First-principles data

Within optB88-vdW//rev-vdW-DF2, Br atom transfer from adsorbed SiBr3CH3 to the Si-terminated C54-TiSi2(111) surface, leaving SiBr2CH3* (remark: not checked against measurements) is found to have an energy of reaction with all species adsorbed separately of -0.65 eV. Within optB88-vdW//rev-vdW-DF2, the cleavage of adsorbed CCN into CN* and C* at the PtSi(011) surface terminated by Si atoms (Miller indices for b < a < c) (remark: not checked against measurements) is found to have an energy of reaction with all species adsorbed separately of 1.00 eV. Within r2SCAN+rVV10//rev-vdW-DF2, the surface reaction SiICH3(a) → SiCH3(a) + I(a) on the Si termination of TiSi(210) (unit cell axes b < c < a) (remark: not checked against measurements) is found to have an energy of reaction with all species adsorbed separately of 0.20 eV. Within optB88-vdW//rev-vdW-DF2, the reaction Al(N(CH3)2)(Me-amd)* → Al(N(CH3)2)* + Me-amd* on Al-terminated θ-CuAl2(001) (Me-amd: N,N'-dimethylacetamidinate) (remark: this method puts whole depositions too far uphill) is found to have an energy of reaction with all species adsorbed separately of -0.09 eV. Within rev-vdW-DF2//r2SCAN+rVV10, the reaction [C4H9S]* + RuCp2 → C5H5* + [C4H9S]Ru(C5H5) (RuCp2 = bis(cyclopentadienyl)ruthenium) at a full inhibitor layer of butanethiol (bound by BuSH → C4H9S* + ½ H2; 6.1 per nm²), less one molecule per cell, on clean (111) surface of copper (simulation cell cross-section 1.48 nm²) (remark: not checked against measurements) is found to have a reaction energy from the separated reactants to the separated products of 2.81 eV. the loss of one H atom from adsorbed CHCHC(O)CCHC to the Mo(110) surface, leaving CCHC(O)CCHC* and H* was studied in r2SCAN+rVV10//rev-vdW-DF2 (remark: not checked against measurements), where its energy of reaction with all species adsorbed separately equals -0.15 eV. the loss of one H atom from adsorbed RuH(PF3) to the Ru(0001) surface, leaving Ru(PF3)* and H* was studied in RPBE//rev-vdW-DF2 (remark: this method puts whole depositions too far uphill; a bond is so stretched that an adsorbate may be little more than its pieces; a ligand is bound by another atom than usual), where its energy of reaction with all species adsorbed separately equals -0.15 eV. the reaction cyclo[CH2CHCHCHCHCH]* → C6H6* + H* on W(110) was studied in rev-vdW-DF2 (remark: not checked against measurements), where its energy of reaction with all species adsorbed separately equals -0.84 eV. CH3NC* dissociation to CH2NC* + H* over the Ru/Si-terminated CsCl-type RuSi(110) slab was studied in optB88-vdW//rev-vdW-DF2 (remark: not checked against measurements), where its energy of reaction with all species adsorbed separately equals 0.86 eV. Within HSE06-D3(BJ)//r2SCAN+rVV10, the reaction [C2H5O]* + MoCl5 → Cl* + [C2H5O]MoCl4 at a full inhibitor layer of ethanol (bound by EtOH + OH* → C2H5O* + H2O; 5.4 per nm²) on amorphous Al2O3 with 7.2 OH per 100 Å² of surface (simulation cell cross-section 1.11 nm²) (remark: not checked against measurements; one patch of a glass that a learned potential made; the slab has a lower form) is found to have a reaction energy from the separated reactants to the separated products of -0.52 eV. The etch step (*Si)3Si• + Br2(g) → (*Si)3SiBr + Br(g) (the dangling bond taking Br from Br2) on (111) surface of silicon with every outermost atom terminated by a single hydrogen atom (supercell cross-section 1.15 nm²) was studied in HSE06-D3(BJ)//r2SCAN+rVV10 with a CCSD(T) cluster correction (remark: not checked against measurements; its electronic state is in doubt; without the halogen atom's spin-orbit coupling), where its energy of the adsorbed products relative to the separated reactants equals -1.94 eV. Within rev-vdW-DF2//r2SCAN+rVV10, the reaction O-HfCl3* + H2O → O-HfCl2(OH)* + HCl (co-reactant's ligand exchange; following O-H* + HfCl4 → O-HfCl3* + HCl; the grafted Hf is bonded to two O and one OH of the surface) on amorphous Ta2O5 with 4.7 OH per nm² (1.27 nm² cell) (remark: not checked against measurements; one patch of a glass that a learned potential made; other bonds change too) is found to have a reaction energy from separated reactants to separated products of 0.30 eV, a reaction energy ΔE, separated reactants → adsorbed products (before desorption) of -0.15 eV and an energy cost of desorbing the gaseous product from the surface of 0.44 eV. The reaction O-SiH2(NEt2)* + NH2 → O-SiH(NEt2)* + NH3 (hydrogen abstraction by a radical; following O-H* + SiH2(NEt2)2 → O-SiH2(NEt2)* + HNEt2; the grafted Si is bonded to one O of the surface) on (101) surface of α-cristobalite SiO2 with 4.9 Q³ silanols per nm² (slab area 1.63 nm² per cell) was studied in HSE06-D3(BJ)//r2SCAN+rVV10 (remark: not checked against measurements), where its reaction energy from separated reactants to separated products equals -0.82 eV, its ΔE (separated reactants → adsorbed products, before desorption) equals -1.37 eV and its ΔE for desorption of the volatile product equals 0.55 eV. Within optB88-vdW//r2SCAN+rVV10, the reaction [C6H6N]* + Ru(dmbd)(CO)3 → [C6H6N]Ru(dmbd)(CO)2* + CO (Ru(dmbd)(CO)3 = tricarbonyl(2,3-dimethylbutadiene)ruthenium) at a full inhibitor layer of aniline (bound by aniline → C6H6N* + ½ H2; 4.5 per nm²), less one molecule per cell, on clean TiN(100) surface (simulation cell cross-section 1.78 nm²) (remark: not checked against measurements) is found to have a ΔE_rxn (separated reactants → adsorbed products) of 0.60 eV and a reaction energy from the separated reactants to the separated products of 0.76 eV. Within r2SCAN+rVV10//rev-vdW-DF2, the reaction CCHCHO* + O* → CCHCO* + OH* on Ir(111) (remark: not checked against measurements) is found to have an energy of reaction with all species adsorbed separately of 0.23 eV. the surface reaction H2(ad) → 2 H(ad) on Rh(111) with coadsorbed CH2CHCH2 (2.0 nm⁻²) (cell cross-section 1.01 nm^2) was studied in rev-vdW-DF2 (remark: not checked against measurements; it may split as it lands), where its energy of reaction with all species adsorbed separately equals -0.64 eV.